Formula & Symmetry & Case & Method & Remark & Result \\
\hline
V_O + 2 H near the a-HfO2/a-Al2O3 interface & - & 0.1 Å from interface 1 on the amorphous Al2O3 side & HISS & one site in one model; a lower structure may be missing; the passivant doesn't stay bonded at the defect; includes a wider rearrangement of the stack; not checked against measurements & DFT reaction energy of passivation against H2 molecules, E_F at mid-gap in amorphous HfO2 (negative values exothermic) -0.93 eV \\
amorphous ZrF4 & - & ligand transfer F* + AlCl(CH3)2 → Cl* + AlF(CH3)2, which hands Cl to a top Zr atom (originally bonded to 6 F), 1.39 nm² cell & r2SCAN+rVV10 & not checked against measurements; one site of one small amorphous model & energy of the deepest minimum found relative to the separated reactants -1.90 eV; ΔE_rxn from the most strongly bound state found to the separated products 1.94 eV \\
CoSi2 & Fm-3m, No. 225 & (111) cleavage with Ru replacing Co atoms at the fracture plane, fluorite prototype, 2.05 Ru/nm² or 1 per 4 primitive cells in the plane, uncharged cell, cleavage between planes with d = 1.53 Å, Si outermost on both fracture surfaces & r2SCAN+rVV10 on r2SCAN geometries & not checked against measurements & segregation energy per Ru atom from the bulk to the relaxed fracture surface (negative for an embrittler) -0.45 eV; relaxed (W_sep − W_sep,pure)/W_sep,pure -3.9 %; Griffith work of fracture after relaxation (both fracture surfaces together) 3.69 J/m² \\
greenockite (CdS) & - & Sc_{Cd}, optimal growth conditions for doping, Sc at -3.26 eV and Cd at 0 eV on a chemical-potential scale where the pure elements are 0 & r2SCAN+rVV10 with HSE06 band edges & not checked against measurements & defect formation energy at the valence band maximum (q = +1) -0.97 eV; formation energy with the Fermi level at midgap 0.15 eV \\
non-crystalline Ga-Zn oxide of metal composition Ga:Zn = 1:2 & - & Zn atom (with a share of the trapped electrons; neighbours O at 1.97, 2.09 and 2.10 Å; nearest metal Zn at 2.43 Å; 1.48 Å from the defect) at an O vacancy with one H 2.6 Å away (charge -1; as H on metal; the missing O was bonded to 4 Zn; the metals nearest to the vacant site are Zn at 1.5 Å, Zn at 1.6 Å, Zn at 1.8 Å, Zn at 2.1 Å and Zn at 3.5 Å) & HSE06 on r2SCAN geometries & such values missed their lab check; a learned potential made the glass; metals trap two of the electrons, and in HSE06 such forms are almost never as stable as charge +1; the sign means little, as η is near 1 & ⁶⁷Zn quadrupolar coupling constant C_Q -18.2 MHz; electric field gradient asymmetry parameter 0.93 \\
Au_Ru substitutional defect in amorphous Ru50Zr50 & - & averaged over the different sites & r²SCAN & not checked against measurements; a learned potential made the glass; sites were chosen for an easy hop of the host's atom & binding energy of the solute–V_Ru pair at neighbouring sites (positive = bound) 0.07 eV; activation barrier for a jump into an adjacent vacant Ru site 0.84 eV \\
HCl-induced splitting of Al(NH2)2(NH3)-NHAl(NH2)2(NH3) (AlN model cluster) at its Al–N bond under aqueous conditions & - & 3 extra explicit H2O, [preassociated etchant] = 1 M, direct route, no adduct & ωB97M-V/SMD//B3LYP-D4 & this method missed its lab check; the metal has fewer neighbors than in many solids, so may react far more easily than its film; the metal may hold too few waters; ωB97M-V's barriers on metals are below measured ones; forms with a further bridge, which can be much lower, were left out & Gibbs free energy barrier at 25 °C (largest rise from the reactants or any preceding minimum) 101.1 kJ mol⁻¹; log10 of the per-bond transition state theory rate in s⁻¹ at 25 °C with 1 M preformed etchant complex -4.9 \\
the reaction TaI* → Ta* + I* on Si-terminated TaSi2(10-12) precovered with 15.7 Si per nm² & - & 1.53 nm² cell & optB88-vdW//rev-vdW-DF2 & the same calculation in rev-vdW-DF2 missed its lab check on clean surfaces' barriers; the surface itself rearranges; counts from the reactant's rearranged layer; the top may be too high, as its layer is in a higher form than the reactant's; the layer is metastable & difference in gas-referenced transition-state energy between the covered and clean surfaces (covered − clean) -0.86 eV \\
bare Cu(111) surface & - & one impact of a neutral 25 eV Xe atom, normally incident on a substrate at 0 K, aimed 0.1 Å off the outermost copper atom, along a line 0.10 Å from top-layer copper and 1.36 Å from copper 2.1 Å beneath the top, when the projectile experiences its largest force & RPBE on r2SCAN geometries & not checked against measurements; one trajectory, not a mean & potential energy U, with U = 0 for the slab at rest and the projectile infinitely far away 10.57 eV \\
4H-SiC & - & Ti_{Si}–Be_{Si}, 4H polytype, charge 0, spin 1, on the hexagonal site of Si and the quasi-cubic site of Si, about Cs symmetry, nucleus: C with 1 Be at 1.79 Å and 3 Si at 1.87 to 1.88 Å, 3.16 Å from the atom with the most spin & r2SCAN on HSE06 geometries & in a test radical the isotropic part was over 25% off the all-electron value & isotropic ¹³C hyperfine coupling constant 8.70 MHz; b(¹³C) (where A∥ = a + 2b) 3.25 MHz \\
bare Pd(111) & - & O atom (in C5MoO5; bonded to C and Mo) of reacted Mo(CO)6 (split into C5MoO5 (on Pd) and CO (on Pd)), coverage 0.95 per nm² & r2SCAN ΔSCF on r2SCAN+rVV10 geometries & its lab check passed, but had no case like this; other products may be lower & O 1s core-level binding energy relative to E_F (calibrated against one experimental peak) 531.10 eV \\
beta-Ga2O3 & - & N_{O}–Li_{Ga}, charge +2, spin 1/2, on the Ga site with 4 O at a mean 1.84 Å and the O site with 3 Ga at a mean 1.87 Å, about C1 symmetry, nucleus: O with 1 N at 1.33 Å and 2 Ga at 2.17 to 2.22 Å, 1.33 Å from the atom with the most spin & HSE & - & principal component of A(¹⁷O) with the smallest absolute value 2.15 MHz; oxygen-17 hyperfine interaction tensor eigenvalue with the middle absolute value 5.01 MHz; oxygen-17 hyperfine interaction tensor eigenvalue farthest from zero -92.3 MHz; core spin-polarisation contribution to A_iso(¹⁷O) 24.6 MHz \\
monoclinic HfO2 & P21/c & La on Hf's site next to interstitial H, charge 0, atom: O with 1 H at 0.98 Å, 2 Hf at 2.18 to 2.20 Å, 1 La at 2.50 Å and 1 O at 2.57 Å, 1.0 Å from the defect & HSE06 ΔSCF on r2SCAN geometries & such values missed their lab check & O 1s binding energy shift with respect to the corresponding site in the pristine bulk 2.01 eV; ΔE_B(O 1s) relative to the perfect-crystal O site average 1.75 eV \\
corundum (Al2O3) & - & Y_{Al}–Cl_{O}, charge 0, spin 1/2, about C1 symmetry, nucleus: Al with 5 O at 1.78 to 2.03 Å and 1 Cl at 2.12 Å, 4.15 Å from the atom with the most spin & HSE & this charge is never the stable one & quadrupole coupling constant C_Q(²⁷Al) -7.21 MHz; asymmetry parameter η 0.57; integrated spin magnetization in the atom's Voronoi volume 0.037 electrons; PAW-sphere s spin population of the atom 0.017 electrons; p-orbital spin population in the atom's PAW sphere 0.012 electrons; d-projected spin magnetization within the atom's PAW sphere 0.003 electrons \\
non-crystalline In-Ga oxide of metal composition In:Ga = 1:2 & - & Ga atom (bonded to 4 O at 1.82 to 1.86 Å), undefected host, quenched structure no. 6 & HSE06 on r2SCAN geometries & such values missed their lab check; a learned potential made the glass & ⁷¹Ga NMR quadrupolar coupling parameter C_Q -10.2 MHz \\
Nb3Al & Pm-3n, No. 223 & rearranged defect originating from C_Al & r²SCAN & the lattice has imaginary phonons in one or more functionals; a host atom left its site as it relaxed; probably only metastable against splitting into two defects & Ω_rel (supercell size: 216 sites) -0.2 Å³; nearest defect atom–Nb distance 2.08 Å; displacement of the C defect atom from its original site 1.05 Å; Bader charge of the C defect atom -1.75 e \\